Calculated properties

Sr2CrWO6 (C2/m) by r2SCAN+U => calculated density 6.94 g/cc
rhombohedral ZrSrN₂ (R3̄m) by r2SCAN meta-GGA => calculated density 5.89 g/cc, formation energy with respect to competing phases -85 meV per atom, atomisation energy per atom 5.83 eV per atom
rhombohedral Sn₄CeAs₅ (R3̄m) by r2SCAN meta-GGA => calculated density 6.57 g/cc, formation energy with respect to competing phases 82 meV per atom, atomisation energy per atom 3.47 eV per atom, DOS(EF) 0.24 per eV per atom
monoclinic TiMgSiO₅ (C2/c) by r2SCAN+U => calculated density 3.34 g/cc
cubic TlScLi₂ (F4̄3m) by r2SCAN meta-GGA => calculated density 5.59 g/cc, formation energy with respect to competing phases 20 meV per atom, atomisation energy per atom 2.58 eV per atom, DOS(EF) 0.07 per eV per atom
NiF4 (Cmce), no spin by r2SCAN meta-GGA => calculated density 4.06 g/cc, atomisation energy per atom 3.15 eV per atom, DOS(EF) 0.58 per eV per atom
theta-aluminium oxide by r2SCAN meta-GGA => calculated density 3.62 g/cc, formation energy with respect to competing phases 20 meV per atom, atomisation energy per atom 6.43 eV per atom; vs lab value: density 3.6 g/cm³ (θ, approximate value); Al2O3 (phase not stated): cohesive energy 6.386 eV per atom (heats of formation)
orthorhombic NiDy₂BaO₅ (Immm) by r2SCAN+U => calculated density 8.13 g/cc, formation energy with respect to competing phases 6 meV per atom